DFT results

CaZn3RuO6 in R-3c
functional: DFT-r2SCAN
ΔE<sub>f</sub>: -1.54 eV per atom

LaFI<sub>2</sub> in P6<sub>3</sub>/mmc, hexagonal
functional: r2SCAN+D3(BJ)
calculated energy gap: 3.04 eV

ScGeO in P4/nmm, (100) surface, 3.7 Å film
functional: DFT-r2SCAN
surface energy: 0.93 J m⁻²

NiV2O6 in Amm2, N substituting for O (2-fold site), 16.7% N
functional: r2SCANh
remark: doubtful
calculated maximum gap around the Fermi energy: 1.062 eV
calculated energy of the lowest unoccupied state relative to the highest occupied state: 1.062 eV

MgCd<sub>3</sub>Te<sub>2</sub>Se<sub>2</sub> in Cmm2, orthorhombic
functional: SCAN
directional harmonic mean hole mass ⟨1/m<sub>h</sub>*⟩⁻¹: 0.284 m_e
ΔE<sub>mix</sub> vs. P-43m MgCd<sub>3</sub>Te<sub>4</sub> and P-43m MgCd<sub>3</sub>Se<sub>4</sub>: 15.09 meV per atom

W<sub>2</sub>Si in I4/mcm, tetragonal, Ga<sub>Si</sub> defect, substitution level 1/8
functional: rSCAN
DOS within ~0.4 eV of E<sub>F</sub>: 0.559 states/eV per atom

MgCd<sub>2</sub>SSe<sub>2</sub> in Immm, orthorhombic, Vac<sub>Cd</sub><sup>0</sup> defect, relative to the pure elements, supercell of 30 atoms
functional: DFT-r2SCAN
formation enthalpy: 2.90 eV

MoCr, (010) thin film, approximately 11 Å thick, {110} in cubic notation, with vanadium replacing the outermost chromium
functional: SOGGA
work function φ: 4.72 eV

Li<sub>2</sub>MgZrSe<sub>4</sub> in P2/m, monoclinic, Zr<sub>Mg</sub><sup>0</sup> defect, 32 atoms per supercell
functional: DFT-HSE06
calculated maximum gap around the Fermi energy: 1.267 eV
calculated energy of the lowest unoccupied state relative to the highest occupied state: 0.000 eV

NbAs<sub>2</sub> in C2/m, monoclinic, Ga<sub>As</sub> defect (8-fold site), substitution level 1/24
functional: DFT-PBEsol
substitutional energy: 1.49 eV

ZrRu<sub>2</sub>Si<sub>2</sub> in I4/mmm, tetragonal
functional: DFT-HSE06
DOS within ~0.4 eV of E<sub>F</sub>: 0.268 states/eV per atom
modulus of rigidity (Hill average): 99.65 GPa
Hill Young's modulus E<sub>H</sub>: 258.2 GPa
single-crystal elastic constant C11: 344.1 GPa
single-crystal elastic constant C12: 158.7 GPa
single-crystal elastic constant C13: 136.3 GPa

Ca<sub>2</sub>PdZn<sub>3</sub>Al<sub>4</sub> in P-4m2, tetragonal, Vac<sub>Ca</sub><sup>0</sup> defect, relative to the pure elements, supercell of 30 atoms
functional: r2SCAN+SOC
remark: doubtful: it includes the strain energy of another functional's geometry
formation enthalpy: 3.28 eV